First-principles data

Task: estimate the r2SCAN+rVV10 result for orthorhombic Ba3Au in Cmcm.
Answer: Fermi-level density of states g(EF) in the presence of SOC 0.89 per eV per atom

Task: estimate the r2SCAN+U result for tetragonal Fr2MoF6 in I4/mmm.
Answer: spontaneous magnetization 0.12 T

Task: estimate the r²SCAN result for YScRuSi2 in I-4m2.
Answer: 4d-projected electron count per Y site in the occupied bands 2.1, centroid of the occupied Y 4d PDOS (EF = 0) -2.45 eV, 3d-projected electron count per Sc site in the occupied bands 1.9, centroid of the occupied Sc 3d PDOS (EF = 0) -2.23 eV, 4d-projected electron count per Ru site in the occupied bands 7.5 and centroid of the occupied Ru 4d PDOS (EF = 0) -2.19 eV

Task: estimate the r²SCAN result for monoclinic IrCuCdH6 in C2.
Answer: Cu-site Vzz 9.58 ×10²¹ V/m², asymmetry parameter of the electric field gradient at Cu 0.03, abs(CQ) for Cu 51.0 MHz, position of the highest-frequency peak in the copper NQR spectrum 25.5 MHz, Cd-site Vzz -28.6 ×10²¹ V/m² and asymmetry parameter of the electric field gradient at Cd 0.16

Q: What does r2SCAN+U+rVV10 shifted to the HSE06 gap give for trigonal K3AgMn2Br8 in P-3m1?
A: The real part of the refractive index at 589 nm with the electric field perpendicular to c is 1.79 and the refractive index nc at 589 nm is 1.83.

Task: estimate the r²SCAN result for the 193Ir Mössbauer spectrum of Mg2ZrIr in F-43m.
Answer: δ(Ir) relative to metallic Ir 1.26 mm/s and ΔEQ(Ir) 0.00 mm/s

Q: What does r²SCAN give for tetragonal Y2ScInO in P4/mmm?
A: The average volume per atom is 20.4 Å^3/atom.

Q: What does r²SCAN give for tetragonal La2Pd3GeSi4 in P-4m2?
A: The Pd–Si nearest-neighbor distance is 2.44 Å, the Ge–Si nearest-neighbor distance is 2.55 Å and the La–Si nearest-neighbor distance is 3.26 Å.